Computed values

r2SCAN+rVV10 predicts that SnBi (No. 160) has a computed energy gap of 0.00 eV.

r2SCAN+rVV10 gives CsTa9Mo6N18 (P-62m) a net magnetization of 0.00 μB per atom.

HSE gives KNaBiS2 (No. 2) a computed energy gap of 1.89 eV.

r2SCAN+rVV10 gives GaSn3 (No. 122) a cell volume per atom of 25.5 Å^3/atom.

r²SCAN gives KTaSe3 (Pnma) a net magnetization of 0.00 μB per atom.

r²SCAN gives BaPrAlTiO6 (No. 99) (remark: 4f moments left out) a net magnetization of 0.00 μB per atom.

HSE gives In15IrO24 (No. 148) a cell volume per atom of 12.9 Å^3/atom.

r²SCAN gives NiRh8 (No. 139) a bulk modulus K of 273 GPa.

r²SCAN gives a neutral O vacancy in Na2Ir2O7 (I41md) (O-rich) an E_form of -1.40 eV.

r2SCAN+rVV10 gives CaNiSi2 (No. 63) a crystal density of 3.89 g/cm³, a formation energy with respect to competing phases of -12 meV/atom, an E_coh of 4.81 eV/atom and a DOS(EF) of 0.39 per eV per atom.

r2SCAN, against HSE06's band edges predicts that interstitial H in chalcopyrite Ga2AsP (I-42d) has a donor level below the CBM of 1.01 eV, an acceptor ionization energy ΔEA from the valence band edge of 1.03 eV, a deepest defect energy level (above the VBM or below the CBM, whichever is closer) of 1.01 eV and a formation energy of interstitial H⁺ with the Fermi level at the valence band maximum of 1.28 eV.

r²SCAN predicts that a Ce2HfN3(10-12) slab (No. 164) has an Ead (intact NH3, r2SCAN) of -0.68 eV.